{"compound": "CdY", "space_group": "Pm-3m", "method": "PET-OMAD-S (machine-learned potential)", "bulk modulus B [GPa]": 58}